DFT results

r²SCAN predicts that NbCrCo (space group Amm2) has an ω$_{p}$ of 2.27 eV, a Fermi velocity v$_{F}$ (rms) of 1.71 ×10⁵ m/s, a resistivity–mean free path product (ρλ) of 17.9 ×10⁻¹⁶ Ω m², a minimum plasma frequency of 2.14 eV, a largest intraband plasma frequency of 2.39 eV and a ρ × λ (best axis) of 16.0 ×10⁻¹⁶ Ω m².

r²SCAN predicts that Ni$_{5}$AgZn$_{6}$ (space group Cmmm) has an ω$_{p}$ of 6.31 eV, a Fermi velocity v$_{F}$ (rms) of 8.11 ×10⁵ m/s, a resistivity–mean free path product (ρλ) of 10.5 ×10⁻¹⁶ Ω m², a minimum plasma frequency of 5.40 eV, a largest intraband plasma frequency of 7.77 eV and a ρ × λ (best axis) of 7.08 ×10⁻¹⁶ Ω m².

r²SCAN gives ScAg6Al6 (space group Immm) an ω$_{p}$ of 3.92 eV, a Fermi velocity v$_{F}$ (rms) of 6.09 ×10⁵ m/s, a resistivity–mean free path product (ρλ) of 21.1 ×10⁻¹⁶ Ω m², a minimum plasma frequency of 3.50 eV, a largest intraband plasma frequency of 4.28 eV and a ρ × λ (best axis) of 17.7 ×10⁻¹⁶ Ω m².

r²SCAN predicts that CaIrGe$_{2}$ (space group Cmcm) has an ω$_{p}$ of 4.84 eV, a Fermi velocity v$_{F}$ (rms) of 6.52 ×10⁵ m/s, a resistivity–mean free path product (ρλ) of 14.5 ×10⁻¹⁶ Ω m², a minimum plasma frequency of 3.41 eV, a largest intraband plasma frequency of 5.91 eV and a ρ × λ (best axis) of 9.74 ×10⁻¹⁶ Ω m².

r²SCAN gives Sc$_{4}$Co$_{3}$ (space group R$\bar{3}$m) an ω$_{p}$ of 2.14 eV, a Fermi velocity v$_{F}$ (rms) of 2.98 ×10⁵ m/s, a resistivity–mean free path product (ρλ) of 34.9 ×10⁻¹⁶ Ω m², a minimum plasma frequency of 2.10 eV, a largest intraband plasma frequency of 2.16 eV and a ρ × λ (best axis) of 33.4 ×10⁻¹⁶ Ω m².

r²SCAN gives Y$_{6}$RhP$_{2}$S$_{3}$ (space group C2/m) an ω$_{p}$ of 2.39 eV, a Fermi velocity v$_{F}$ (rms) of 3.37 ×10⁵ m/s, a resistivity–mean free path product (ρλ) of 32.9 ×10⁻¹⁶ Ω m², a minimum plasma frequency of 1.79 eV, a largest intraband plasma frequency of 2.84 eV and a ρ × λ (best axis) of 24.4 ×10⁻¹⁶ Ω m².

r²SCAN gives AgAl$_{8}$ (space group I4/mmm) an ω$_{p}$ of 8.81 eV, a Fermi velocity v$_{F}$ (rms) of 12.2 ×10⁵ m/s, a resistivity–mean free path product (ρλ) of 8.20 ×10⁻¹⁶ Ω m², a minimum plasma frequency of 8.47 eV, a largest intraband plasma frequency of 9.46 eV and a ρ × λ (best axis) of 7.20 ×10⁻¹⁶ Ω m².

r²SCAN predicts that Ca2Ag4Al3 (space group Cmce) has an ω$_{p}$ of 4.14 eV, a Fermi velocity v$_{F}$ (rms) of 5.92 ×10⁵ m/s, a resistivity–mean free path product (ρλ) of 18.6 ×10⁻¹⁶ Ω m², a minimum plasma frequency of 3.67 eV, a largest intraband plasma frequency of 4.43 eV and a ρ × λ (best axis) of 17.1 ×10⁻¹⁶ Ω m².

r2SCAN+U gives Na$_{5}$W$_{14}$O$_{44}$ (space group P$\bar{1}$) an ω$_{p}$ of 0.82 eV, a Fermi velocity v$_{F}$ (rms) of 2.92 ×10⁵ m/s, a resistivity–mean free path product (ρλ) of 216 ×10⁻¹⁶ Ω m², a minimum plasma frequency of 0.01 eV, a largest intraband plasma frequency of 1.37 eV and a ρ × λ (best axis) of 77.8 ×10⁻¹⁶ Ω m².

r²SCAN predicts that NiCu (space group P6$_{3}$/mmc) has an ω$_{p}$ of 5.62 eV, a Fermi velocity v$_{F}$ (rms) of 4.82 ×10⁵ m/s, a resistivity–mean free path product (ρλ) of 7.81 ×10⁻¹⁶ Ω m², a minimum plasma frequency of 4.92 eV, a largest intraband plasma frequency of 5.94 eV and a ρ × λ (best axis) of 6.84 ×10⁻¹⁶ Ω m².

r²SCAN gives VFe$_{6}$Si$_{5}$ (space group Immm) an ω$_{p}$ of 1.29 eV, a Fermi velocity v$_{F}$ (rms) of 2.37 ×10⁵ m/s, a resistivity–mean free path product (ρλ) of 75.9 ×10⁻¹⁶ Ω m², a minimum plasma frequency of 0.47 eV, a largest intraband plasma frequency of 1.57 eV and a ρ × λ (best axis) of 53.5 ×10⁻¹⁶ Ω m².

r²SCAN predicts that Ba$_{4}$RhIn (space group C2/c) has an ω$_{p}$ of 1.77 eV, a Fermi velocity v$_{F}$ (rms) of 3.04 ×10⁵ m/s, a resistivity–mean free path product (ρλ) of 53.7 ×10⁻¹⁶ Ω m², a minimum plasma frequency of 1.26 eV, a largest intraband plasma frequency of 2.43 eV and a ρ × λ (best axis) of 33.7 ×10⁻¹⁶ Ω m².